{"compound": "BaPtGe", "space_group": "No. 198", "method": "r²SCAN", "density [g/cm³]": 8.59, "energy above competing phases [meV/atom]": -177, "cohesive energy [eV/atom]": 4.89, "states at Fermi level [per eV per atom]": 0.21}
{"compound": "NbVO2(PO4)2", "space_group": "No. 85", "method": "r2SCAN+rVV10", "density [g/cm³]": 3.84, "energy above competing phases [meV/atom]": 15, "cohesive energy [eV/atom]": 5.97}